When CdCl6CsIn [#149] is calculated with DD-r²SCANH, the theoretical bandgap is 7.07 eV.
We ran DD-r²SCANH on CSe2 (carbon diselenide) [#167] (pressurized to 1 GPa) and found that its theoretical bandgap is 3.70 eV.
When Cu7Rh2 [#162] is calculated with BLYP (remark: doubtful: it includes the strain energy of another functional's geometry), the ΔEf is 0.06 eV per atom.
When C6TiW3Zr2 [#99] (fixed Ta2W3TiC6 cell) is calculated with r2SCAN, the mean density of states in a window of roughly ±0.4 eV centred on EF is 0.338 states/eV per atom.
When Cu2Ta [#139] is calculated with r2SCAN, the volumetric mass density is 12.46 g/cm³, the mean nearest-neighbor separation is 2.565 angstrom, the cell parameter a is 2.782 angstrom and the average nearest-neighbor distance at the 12-coordinate Ta site is 2.749 angstrom.
We ran r2SCAN on La3NbO7 [#63] (remark: without LO-TO splitting) and found that its ω_max(Γ) is 809 cm^-1.
When Co3Rh [#187] is calculated with PET-OMat-S (machine-learned potential), the V/N is 11.8 Å³/atom.
When Ti2FeAuCo2Al2 [P-4m2] (+1.5% biaxial strain in the (001) plane) is calculated with PBEsol+DMFT, the largest screened d-shell local moment in the paramagnetic phase is 0.760 μ_B, the max. instantaneous d moment is 1.703 μ_B and the effective mass enhancement is 1.938.
We ran optB88-vdW on ordered Ba0.5Sr0.5PbSe2 [#10] and found that its ΔEf is -1.50 eV per atom.
When Ca2LiO6Ru [#87] (uniaxially strained by -0.8% along [110]) is calculated with PET-OMat-S (machine-learned potential), the V/N is 11.3 Å³/atom.
We ran MS-PBEl on hexagonal niobium diboride and found that its V/N is 9.2 Å³/atom.
We ran HSE06 on ordered Cd0.8Mg0.2Se [#82] and found that its theoretical minimum direct energy gap is 1.903 eV and its harmonic mean of the directional hole effective masses is 0.326 mₑ.
We ran r²SCAN50 on Ga5Al3AsSb7 [Pmm2] and found that its theoretical bandgap is 2.78 eV.
When C2H2Cl4 [#14] is calculated with PBEsol+D3, the theoretical bandgap is 4.87 eV.
We ran r2SCAN on Al3As2CuTe2 [#115] and found that its ΔEf is -0.51 eV per atom.
When La3Se4 [#166] is calculated with optPBE-vdW, the mean density of states in a window of roughly ±0.2 eV centred on EF is 0.382 states/eV per atom.
When Cd2O8SiSn2 [#12] is calculated with r²SCAN+rVV10 (remark: doubtful: it includes the strain energy of another functional's geometry), the ΔEf is -1.80 eV per atom.
We ran PBEsol on HgSe2Sn [#122] (remark: doubtful) and found that its average high-frequency dielectric constant is 12.99 and its directionally averaged long-wavelength refractive index is 3.604.
When B2BiO7PbSb [#146] is calculated with MACE-MPA-0 (machine-learned potential), the V/N is 13.9 Å³/atom.
We ran PET-OMat-S+D3(BJ) (machine-learned potential) on ordered Cd0.75Mg0.25S0.5Te0.5 [#25] (+0.8% equibiaxial strain in (100)) and found that its E_strained − E_unstrained is 0.806 meV atom⁻¹ and its mean in-plane stress (negative in compression) is 0.555 GPa.
We ran r2SCAN on CrPRu [#62] ((001) biaxial strain, ε∥ = +2.4%, ε⊥ = 0) and found that its largest atomic spin magnetic moment is 3.409 μ_B and its mean in-plane stress (negative in compression) is 8.688 GPa.
When Hf2SnTe6 [#12] is calculated with rVV10, the lowest zone-center optical phonon frequency (negative if imaginary) is 30.07 cm^-1.
We ran r2SCAN on CoPdZn6 [#123] (pressurized to 5 GPa) and found that its V/N is 12.8 Å³/atom.
When C14H10 [P21] is calculated with PBEsol+D3(BJ), the theoretical bandgap is 2.89 eV.